L10 TiGa (#123), neutral antisite Ti on the Ga sublattice, 32-site supercell, μ_Ga at the Ga-rich limit by SevenNet-0 (machine-learned potential) → energy of formation 2.06 eV
tetragonal FeCo4Ni3 (#115), neutral antisite Ni on the Fe sublattice, 32 atoms per supercell, pure elements as reference by DFT-PBEsol → energy of formation 0.24 eV
monoclinic YSc2In2N5 (#12), neutral antisite In on the Sc sublattice, 30 atoms per supercell, pure elements as reference by DFT-PBEsol → energy of formation 4.42 eV
trigonal InGa2Al3P6 (#157), neutral P vacancy (next to 3 Al and 1 Ga), 36 atoms per supercell, pure elements as reference by WC (remark: doubtful: it includes the strain energy of another functional's geometry) → energy of formation 4.16 eV
cubic WAl12 (#204), neutral interstitial H, 26-site supercell, μ_Al at the Al-rich limit by MACE-MPA-0 (machine-learned potential) → energy of formation 0.25 eV
hexagonal ordered Ge1.5Si1.5N4 (#174), neutral N vacancy (next to 2 Ge and 1 Si), 28 atoms per supercell, pure elements as reference by RPBE (remark: doubtful: it includes the strain energy of another functional's geometry) → energy of formation 2.45 eV
Ru3Cu3Al2 (R-3m), neutral Cu vacancy (next to 2 Cu and 6 Ru), 32-atom cell, from the pure elements by PET-MAD-S 1.6 (machine-learned potential) → energy of formation 1.14 eV
W2MoS6 (Cm), neutral O interstitial, 27-atom cell, from the pure elements by PBE+D3(BJ) → energy of formation 1.89 eV
rhombohedral ordered Cs0.75Rb0.25Br0.5I0.5 (#166), neutral Br vacancy, 32 atoms per supercell, pure elements as reference by DFT (LDA) → energy of formation 5.24 eV
tetragonal Hf3Ge2 (#127), neutral Ge vacancy, 30-site supercell, μ_Hf at the Hf-rich limit by MACE-MPA-0 (machine-learned potential) → energy of formation 1.17 eV
rhombohedral ordered Na0.5Li0.5NbO3 (#146), neutral antisite Na on the Nb sublattice (site 2 of 2), 40 atoms per supercell, pure elements as reference by DFT (LDA) → energy of formation 13.65 eV
monoclinic Na3Li3CdBr8 (#12), neutral Li vacancy (site 2 of 2), 30 atoms per supercell, pure elements as reference by DFT-r2SCAN → energy of formation 4.36 eV
tetragonal MnNiAl2 (#123), neutral Al vacancy, 32 atoms per supercell, pure elements as reference by DFT-PBEsol → energy of formation 2.93 eV
cristobalite-type BPO4 (I-4), neutral P-on-B antisite, 30-atom cell, from the pure elements by DFT (LDA) (remark: doubtful: it includes the strain energy of another functional's geometry) → energy of formation 5.32 eV
trigonal HfPtSe2Te2 (#156), neutral Pt vacancy, 24 atoms per supercell, pure elements as reference by DFT (LDA) (remark: doubtful: it includes the strain energy of another functional's geometry) → energy of formation 3.13 eV
orthorhombic TiTaSi4 (#22), neutral Ti vacancy, 36 atoms per supercell, pure elements as reference by PET-OMat-S (machine-learned potential) → energy of formation 3.89 eV